Task: estimate the r2SCAN result for rhombohedral CdGe2As2 (R-3m, rhombohedral).
Answer: minimum over directions of the phonon-limited resistivity ρ at 300 K (r2SCAN, with SOC correction if any) 19.98 μΩ·cm

Q: What does r2SCAN give for orthorhombic rhodium zinc boride Rh8Zn5B4 (Cmmm, orthorhombic)?
A: The minimum over directions of the phonon-limited resistivity ρ at 300 K (r2SCAN, with SOC correction if any) is 8.88 μΩ·cm.

Q: What does r2SCAN give for cubic Cu3AsS4 (P-43m, cubic)?
A: The minimum over directions of the phonon-limited resistivity ρ at 300 K (r2SCAN, with SOC correction if any) is 71.96 μΩ·cm.

Task: estimate the r2SCAN result for orthorhombic Ca-Ni-Zn compound CaNi3Zn2 (Cmmm, orthorhombic) (spin-orbit: if heavy).
Answer: minimum over directions of the phonon-limited resistivity ρ at 300 K (r2SCAN, with SOC correction if any) 11.20 μΩ·cm, maximum-to-minimum directional resistivity ratio from r2SCAN with any spin-orbit coupling correction 1.52, r2SCAN Ziman electron-phonon resistivity at 77 K, SOC-corrected where applicable 2.01 μΩ·cm, d ln ρe-ph/dT at T = 300 K (r2SCAN, SOC-corrected where applicable) 0.364 % per K, Drude transport lifetime τtr at T = 300 K 23.6 fs and unscreened plasma frequency ωp from the r²SCAN functional 3.96 eV

Task: estimate the r2SCAN result for orthorhombic Pd-Ag compound Pd3Ag4 (Immm, orthorhombic).
Answer: minimum over directions of the phonon-limited resistivity ρ at 300 K (r2SCAN, with SOC correction if any) 2.02 μΩ·cm

Task: estimate the r2SCAN result for rhombohedral yttrium boride YB (R-3m, rhombohedral).
Answer: minimum over directions of the phonon-limited resistivity ρ at 300 K (r2SCAN, with SOC correction if any) 37.78 μΩ·cm

Q: What does r2SCAN give for rhombohedral titanium carbide Ti8C5 (R-3m, rhombohedral)?
A: The minimum over directions of the phonon-limited resistivity ρ at 300 K (r2SCAN, with SOC correction if any) is 40.79 μΩ·cm.

Task: estimate the r2SCAN result for orthorhombic palladium indium germanide Pd8InGe2 (Immm, orthorhombic).
Answer: minimum over directions of the phonon-limited resistivity ρ at 300 K (r2SCAN, with SOC correction if any) 8.51 μΩ·cm

Q: What does r2SCAN give for cubic Na-Cd compound NaCd (Fd-3m, cubic)?
A: The minimum over directions of the phonon-limited resistivity ρ at 300 K (r2SCAN, with SOC correction if any) is 14.81 μΩ·cm.

Q: What does r2SCAN give for monoclinic Ti8C3N4 (C2/m, monoclinic)?
A: The minimum over directions of the phonon-limited resistivity ρ at 300 K (r2SCAN, with SOC correction if any) is 19.70 μΩ·cm.

Q: What does r2SCAN give for β-molybdenum digermanide?
A: The minimum over directions of the phonon-limited resistivity ρ at 300 K (r2SCAN, with SOC correction if any) is 19.93 μΩ·cm.

Q: What does r2SCAN give for trigonal Sc-Mg-Cu compound Sc2MgCu3 (P-3m1, trigonal)?
A: The minimum over directions of the phonon-limited resistivity ρ at 300 K (r2SCAN, with SOC correction if any) is 29.60 μΩ·cm.

Task: estimate the r2SCAN result for tetragonal nickel aluminum silicide Ni2AlSi3 (P-4m2, tetragonal) (spin-orbit: if heavy).
Answer: minimum over directions of the phonon-limited resistivity ρ at 300 K (r2SCAN, with SOC correction if any) 5.43 μΩ·cm, maximum-to-minimum directional resistivity ratio from r2SCAN with any spin-orbit coupling correction 1.02, r2SCAN Ziman electron-phonon resistivity at 77 K, SOC-corrected where applicable 0.44 μΩ·cm, d ln ρe-ph/dT at T = 300 K (r2SCAN, SOC-corrected where applicable) 0.424 % per K, r2SCAN Drude scattering time τ of electrons at 300 K, including any SOC correction 23.8 fs and r²SCAN intraband plasma frequency with spin-orbit coupling correction, if any 6.13 eV

Task: estimate the r2SCAN result for orthorhombic yttrium nickel rhodium silicide YNiRh2Si2 (Imma, orthorhombic).
Answer: minimum over directions of the phonon-limited resistivity ρ at 300 K (r2SCAN, with SOC correction if any) 20.15 μΩ·cm

Task: estimate the r2SCAN result for rhombohedral scandium nitride Sc8N5 (R-3m, rhombohedral) (spin-orbit: if heavy).
Answer: minimum over directions of the phonon-limited resistivity ρ at 300 K (r2SCAN, with SOC correction if any) 20.30 μΩ·cm, maximum-to-minimum directional resistivity ratio from r2SCAN with any spin-orbit coupling correction 2.71, r2SCAN Ziman electron-phonon resistivity at 77 K, SOC-corrected where applicable 1.24 μΩ·cm, d ln ρe-ph/dT at T = 300 K (r2SCAN, SOC-corrected where applicable) 0.464 % per K, r2SCAN Drude scattering time τ of electrons at 300 K, including any SOC correction 16.7 fs and r²SCAN intraband plasma frequency with spin-orbit coupling correction, if any 3.37 eV

Q: What does r2SCAN give for tetragonal lanthanum ruthenium silicide LaRuSi (P4/nmm, tetragonal)?
A: The minimum over directions of the phonon-limited resistivity ρ at 300 K (r2SCAN, with SOC correction if any) is 44.04 μΩ·cm.

Task: estimate the r2SCAN result for orthorhombic scandium gallium oxide Sc5Ga2O2 (Imma, orthorhombic).
Answer: minimum over directions of the phonon-limited resistivity ρ at 300 K (r2SCAN, with SOC correction if any) 75.18 μΩ·cm

Task: estimate the r2SCAN result for rhombohedral trinickel carbide.
Answer: minimum over directions of the phonon-limited resistivity ρ at 300 K (r2SCAN, with SOC correction if any) 21.58 μΩ·cm

Q: What does r2SCAN give for orthorhombic Ti4SiC2 (Cmcm, orthorhombic)?
A: The minimum over directions of the phonon-limited resistivity ρ at 300 K (r2SCAN, with SOC correction if any) is 18.85 μΩ·cm.

Task: estimate the r2SCAN result for VMo7 (P4/mmm).
Answer: minimum over directions of the phonon-limited resistivity ρ at 300 K (r2SCAN, with SOC correction if any) 6.32 μΩ·cm

Q: What does r2SCAN give for LaZnC (C2/m)?
A: The minimum over directions of the phonon-limited resistivity ρ at 300 K (r2SCAN, with SOC correction if any) is 55.45 μΩ·cm.

Task: estimate the r2SCAN result for orthorhombic Sr-Ag compound Sr2Ag3 (Cmcm, orthorhombic).
Answer: minimum over directions of the phonon-limited resistivity ρ at 300 K (r2SCAN, with SOC correction if any) 12.77 μΩ·cm

Q: What does r2SCAN give for tetragonal LaCoSiN (P4/nmm, tetragonal)?
A: The minimum over directions of the phonon-limited resistivity ρ at 300 K (r2SCAN, with SOC correction if any) is 32.61 μΩ·cm.

Task: estimate the r2SCAN result for cubic Zr-Mo compound ZrMo7 (Im-3m, cubic).
Answer: minimum over directions of the phonon-limited resistivity ρ at 300 K (r2SCAN, with SOC correction if any) 6.19 μΩ·cm

Task: estimate the r2SCAN result for tetragonal CaPdBN (P4/nmm, tetragonal).
Answer: minimum over directions of the phonon-limited resistivity ρ at 300 K (r2SCAN, with SOC correction if any) 97.09 μΩ·cm

Q: What does r2SCAN give for Cu3BS4 (I-42m)?
A: The minimum over directions of the phonon-limited resistivity ρ at 300 K (r2SCAN, with SOC correction if any) is 26.44 μΩ·cm.

Task: estimate the r2SCAN result for Ti4Al2CO (P-3m1) (spin-orbit: if heavy).
Answer: minimum over directions of the phonon-limited resistivity ρ at 300 K (r2SCAN, with SOC correction if any) 27.06 μΩ·cm, maximum-to-minimum directional resistivity ratio from r2SCAN with any spin-orbit coupling correction 5.18, r2SCAN Ziman electron-phonon resistivity at 77 K, SOC-corrected where applicable 2.95 μΩ·cm, d ln ρe-ph/dT at T = 300 K (r2SCAN, SOC-corrected where applicable) 0.424 % per K, r2SCAN Drude scattering time τ of electrons at 300 K, including any SOC correction 16.7 fs and r²SCAN intraband plasma frequency with spin-orbit coupling correction, if any 2.81 eV

Q: What does r2SCAN give for rhombohedral Zr8C3O2 (R-3m, rhombohedral) (spin-orbit: if heavy)?
A: The minimum over directions of the phonon-limited resistivity ρ at 300 K (r2SCAN, with SOC correction if any) is 25.68 μΩ·cm, the maximum-to-minimum directional resistivity ratio from r2SCAN with any spin-orbit coupling correction is 1.43, the r2SCAN Ziman electron-phonon resistivity at 77 K, SOC-corrected where applicable is 3.08 μΩ·cm, the phonon-limited (1/ρ)(dρ/dT) at T = 300 K is 0.411 % per K, the r2SCAN Drude scattering time τ of electrons at 300 K, including any SOC correction is 12.8 fs and the r²SCAN intraband plasma frequency with spin-orbit coupling correction, if any is 3.65 eV.

Task: estimate the r2SCAN result for orthorhombic V3SiC (Cmcm, orthorhombic).
Answer: minimum over directions of the phonon-limited resistivity ρ at 300 K (r2SCAN, with SOC correction if any) 28.09 μΩ·cm

Q: What does r2SCAN give for orthorhombic Ni-Be compound NiBe2 (Fddd, orthorhombic)?
A: The minimum over directions of the phonon-limited resistivity ρ at 300 K (r2SCAN, with SOC correction if any) is 8.24 μΩ·cm.

Q: What does r2SCAN give for tetragonal samarium copper phosphide SmCu4P2 (P42/mnm, tetragonal)?
A: The minimum over directions of the phonon-limited resistivity ρ at 300 K (r2SCAN, with SOC correction if any) is 19.26 μΩ·cm.

Task: estimate the r2SCAN result for orthorhombic ordered TiGe0.5Si1.5 (Amm2, orthorhombic) (spin-orbit: if heavy).
Answer: minimum over directions of the phonon-limited resistivity ρ at 300 K (r2SCAN, with SOC correction if any) 14.83 μΩ·cm, maximum-to-minimum directional resistivity ratio from r2SCAN with any spin-orbit coupling correction 2.66, r2SCAN Ziman electron-phonon resistivity at 77 K, SOC-corrected where applicable 1.34 μΩ·cm, phonon-limited (1/ρ)(dρ/dT) at T = 300 K 0.422 % per K, r2SCAN Drude scattering time τ of electrons at 300 K, including any SOC correction 26.0 fs and r²SCAN intraband plasma frequency with spin-orbit coupling correction, if any 3.16 eV